di-sec-butylamine adsorbed on bare Cu(111), not dissociated, surface concentration 0.67E14 cm-2 / r²SCAN+rVV10 / length of the shortest adsorbate-to-surface N-Cu bond: 2.18 Å / maximum change in C–N bond length upon adsorption: 0.036 Å / largest-magnitude change in C-C bond length on adsorption (signed): -0.014 Å / maximum change in C–H bond length upon adsorption: 0.011 Å